| crystal | space group | functional | shortest distance from N to its first shell of neighbours [Å] | longest distance from N to its first shell of neighbours [Å] |
|---|---|---|---|---|
| ordered Si$_{2.5}$Ge$_{0.5}$N$_4$ | Cc, no. 9 | DFT-r2SCAN | 1.715 | 1.841 |